First-principles data

When ClO3SnTb (C2/m) is calculated with r2SCAN meta-GGA (remark: 4f moments left out), the magnetic moment is 0.00 μB per atom. When AgCeSn (P63mc) is calculated with r2SCAN meta-GGA, the bulk modulus is 67 GPa.